Simulation summary

We ran r²SCAN on NaTaN2 (P41212) and found that its volume is 15.8 Å³/atom.
When monoclinic Lu<sub>2</sub>Hf<sub>2</sub>O<sub>7</sub> (lutetium hafnate) (#8) is calculated with HSE06, the volume is 12.4 Å³/atom.